Compound	Case	Theory	Remark	Result
α-cristobalite SiO2(101) with 4.9 single silanols per nm²	band of the bend of OH bonded to Hf (2 modes per cell) at the reacting site before the step Hf-O-H* + Zr(NMe2)4 → Hf-O-Zr(NMe2)3* + HNMe2 (earlier: HfCl4 binds at O-H and loses Cl as HCl, then H2O replaces the grafted group's Cl with OH, releasing HCl (three times)), 1.6 nm² cell	r2SCAN+rVV10	such values missed their lab check in r2SCAN+rVV10; less sure, as it couples to atoms that were held	harmonic wavenumber of the band's lowest mode 625 cm-1; harmonic wavenumber of the band's highest mode 653 cm-1
(110) face of zinc-blende ZnS covered with one H₂S per outermost zinc atom, with one in three molecules dissociated into SH and H	band of the S-H stretch of SH bonded to Hf and Zn (2 modes per cell) at the reacting site after the step S-H* + HfCl4 → S-HfCl3* + HCl, simulation cell of 1.2 nm²	r2SCAN+rVV10	the product may have lower forms	harmonic wavenumber of the band's lowest mode 2668 cm-1; harmonic wavenumber of the band's highest mode 2673 cm-1
saturated AlN(10-10) with one Al–NH₂ bond per topmost Al and one N–H bond per topmost N	band of the bend of NH bonded to three Al (the 3rd highest in wavenumber of 3 such; 2 modes per cell) at the reacting site after the step N-H* + N-Hf(NH2)3* → (N)2Hf(NH2)2* + NH3 (earlier: HfCl4 binds at N-H and loses Cl as HCl, then NH3 replaces the grafted group's Cl with NH2, releasing HCl (three times)), simulation cell of 0.9 nm²	r2SCAN+rVV10	the product may have lower forms	harmonic wavenumber of the band's lowest mode 921 cm-1; harmonic wavenumber of the band's highest mode 946 cm-1; harmonic wavenumber (as seen by a field normal to the surface) 922 cm-1; harmonic wavenumber (as seen by a field parallel to the surface) 928 cm-1
OH-terminated 4H-SiC(0001) (one OH per surface Si atom)	band of the O-H stretch of hydrogen-bonded OH bonded to Si (11 modes per cell) at the reacting site before the step O-H* + HfCl4 → O-HfCl3* + HCl, simulation cell of 1.0 nm²	r2SCAN+rVV10	an idealized termination	harmonic wavenumber of the band's lowest mode 3634 cm-1; harmonic wavenumber of the band's highest mode 3663 cm-1; harmonic wavenumber (as seen by a field normal to the surface) 3637 cm-1; harmonic wavenumber (as seen by a field parallel to the surface) 3642 cm-1
β-Si₃N₄(0001) surface terminated with 6.0 NH₂ and 6.0 NH per nm²	band of the antisymmetric C-H stretch of CH3 bonded to C (2 modes per cell) at the reacting site after the step N-H* + Ru(EtCp)(dmpd) → N-Ru(EtCp)* + Hdmpd (dmpd = 2,4-dimethylpentadienyl), simulation cell of 1.5 nm²	r2SCAN+rVV10	such values missed their lab check in r2SCAN+rVV10; the product may have lower forms	harmonic wavenumber of the band's lowest mode 3082 cm-1; harmonic wavenumber of the band's highest mode 3100 cm-1; harmonic wavenumber (as seen by a field normal to the surface) 3099 cm-1; harmonic wavenumber (as seen by a field parallel to the surface) 3083 cm-1
Cu(110) with no preadsorbed species	band of the antisymmetric deformation of CH3 bonded to N (4 modes per cell) at the reacting site after the step SiMe3(NMe2) → SiMe3* + NMe2*, simulation cell of 1.1 nm²	r2SCAN+rVV10	such values missed their lab check in r2SCAN+rVV10; the product may have lower forms	harmonic wavenumber of the band's lowest mode 1438 cm-1; harmonic wavenumber of the band's highest mode 1490 cm-1
otherwise H-covered Si(001)-2×1	band of the rock of GeH3 bonded to Ge (2 modes per cell) at the reacting site after the step Ge2H6(g) → Ge2H5* + H* (at the two atoms of one dimer (bare Si and bare Si)), 2.4 nm² cell	r2SCAN+rVV10	the product may have lower forms	harmonic wavenumber of the band's lowest mode 460 cm-1; harmonic wavenumber of the band's highest mode 466 cm-1
hydroxylated m-HfO₂(-111) surface (OH coverage: 2.3 nm⁻² terminal, 2.3 nm⁻² bridging)	band of the antisymmetric deformation of CH3 bonded to C (4 modes per cell) at the reacting site after the step O-H* + AlEt3 → O-AlEt2* + C2H6, simulation cell of 1.3 nm²	r2SCAN+rVV10	such values missed their lab check in r2SCAN+rVV10; the product may have lower forms	harmonic wavenumber of the band's lowest mode 1464 cm-1; harmonic wavenumber of the band's highest mode 1499 cm-1
hydroxylated α-Al₂O₃(0001) with a bridging OH density of 15.3 nm⁻²	band of the antisymmetric C-H stretch of CH3 bonded to Si (the higher in wavenumber of 2 such; 2 modes per cell) at the reacting site after the step O-H* + O-SiMe2(NMe2)* → (O)2SiMe2* + HNMe2 (earlier: SiMe2(NMe2)2 binds at O-H and loses NMe2 as HNMe2), simulation cell of 1.4 nm²	r2SCAN+rVV10	such values missed their lab check in r2SCAN+rVV10; the product may have lower forms	harmonic wavenumber of the band's lowest mode 3118 cm-1; harmonic wavenumber of the band's highest mode 3140 cm-1